First-principles data

monoclinic ThPo2Br2 [C2/m], S_Br defect, substituted fraction x = 1/12 / N12 / density of states within about 0.4 eV of the Fermi level: 0.203 states/eV per atom
cubic TiNiZnIn [F-43m], (110) slab, 4.4-Å-thick slab / MVS / density of states within about 0.2 eV of the Fermi level: 1.006 states/eV per atom